## a free-standing (-111) film of 5 cation layers cut from monoclinic (P21/c) HfO2, with 3 HCl taken up on each face per 44 Å² cell
r²SCAN+rVV10 results
remark: not checked against measurements
change from the bulk in the spacing between cation layers 1 and 2 (counted from the surface, mean of both faces): 0.2 %
change from the bulk in the spacing between cation layers 2 and 3 (counted from the surface, mean of both faces): 0.3 %

## m-Hf0.5Zr0.5O2 (001) slab in vacuum (P21/c, 6 cation layers), Hf and Zr in alternate planes, with 1 H2O taken up on each face per 27 Å² cell
r²SCAN+rVV10 results
remark: not checked against measurements; sensitive to the arrangement of H
change from the bulk in the spacing between cation layers 1 and 2 (counted from the face with the higher vacuum level): 0.9 %
change from the bulk in the spacing between cation layers 2 and 3 (counted from the face with the higher vacuum level): 0.5 %
change from the bulk in the spacing between cation layers 3 and 4 (counted from the face with the higher vacuum level): 0.6 %
change from the bulk in the spacing between cation layers 4 and 5 (counted from the face with the higher vacuum level): 0.5 %
change from the bulk in the spacing between cation layers 5 and 6 (counted from the face with the higher vacuum level): 0.9 %

## freestanding (110)-oriented ZrO2 thin film 3 cation layers thick, cut from the ferroelectric orthorhombic Pca2_1 phase, polar axis c, bare
r²SCAN+rVV10 results
remark: this method missed its lab check; the film left that phase as it relaxed, and what it became depends on the search
change from the bulk in the spacing between cation layers 1 and 2 (counted from the surface, mean of both faces): -7.2 %